Compound, Symmetry, System, Method, Remark, Result
ZnCoHfSc, P4mm, -, GGA-PBEsol, -, longitudinal speed of sound in a polycrystal 4.510 km/s; transverse speed of sound in a polycrystal 2.319 km/s; elastic Debye temperature 304.7 K
Rh2BaP2, I4/mmm, "neutral Rh antisite on the P site, 25-atom simulation cell", LDA, -, density of states within about 0.4 eV of the Fermi level 0.430 states/eV per atom
orthorhombic CaGe2O5, -, "substitutional K impurity at the Ca site, 1-in-4 replacement", HSE, -, lattice constant a 7.424 Å; lattice constant b 8.323 Å; lattice constant c 5.757 Å; mean distance from the doped site to its 8 nearest neighbours 2.571 Å; change in volume per atom 2.411 %
BNbO4, F-43m, "(110) surface, 13.4 Å film", r²SCAN, -, electron affinity 4.74 eV
Zn4STe3, R3m, "neutral missing S atom, pure-element reservoirs, 32-atom supercell", r2SCAN+SOC, doubtful: it includes the strain energy of another functional's geometry, defect formation energy 3.35 eV
Mo2TiS3Se3, Cm, -, r2SCAN+D3(BJ), -, mean distance from Mo to its 6 nearest neighbours 2.491 Å
Co3Zr2Hf(10-10) surface, P-3m1, slab thickness = 3.8 Å, HISS, doubtful: it includes the strain energy of another functional's geometry, surface energy 2.55 J/m2
GaBa, R-3m, "neutral interstitial O, 28-atom simulation cell", r2SCAN+rVV10, "doubtful: the moment doesn't fit the electron count, so bands are partly filled on this k-mesh", net spin moment of the cell 1.25 μB; largest spin moment on one atom 0.019 μB
Al2Ga3P2As3, Cm, "substitutional Si impurity at the Al site (site 2 of 2), 1-in-6 replacement", PET-OMat-S+D3(BJ) (machine-learned potential), -, substitution energy 1.07 eV
GaAl5P3As3, Pm, "neutral As vacancy (site 1 of 3), 24-atom cell", HSE, doubtful, computed widest gap near the Fermi level 0.684 eV; net spin moment of the cell 0.500 μB; largest spin moment on one atom 0.052 μB
SnCdTlKTe4, I222, -, HSE, -, lattice constant a 7.349 Å; lattice constant b 8.633 Å; lattice constant c 8.706 Å; density 5.923 g/cm³; mean distance to the nearest neighbour 3.003 Å; shortest distance between two atoms 2.770 Å
Sn2S2SeTe, Pm, -, rev-vdW-DF2, -, energy of formation -0.31 eV/atom
Sn2Ni3CuAu(010) surface, Cm, slab thickness = 5.9 Å, GGA-PBEsol, -, density of states within about 0.2 eV of the Fermi level 0.735 states/eV per atom
Li2FrAs(010) surface, Pmmn, slab thickness = 17.6 Å, r2SCAN+D3(BJ)+SOC, -, computed smallest direct gap 0.884 eV
Rh5W3, Amm2, "substitutional Re impurity at the W site (site 1 of 3), 1-in-12 replacement", HSE, -, substitution energy 0.24 eV
AsSe2, C2, "two-dimensional (2D) nanosheet, 2 layers thick", HSE06+D3, -, computed band gap 2.31 eV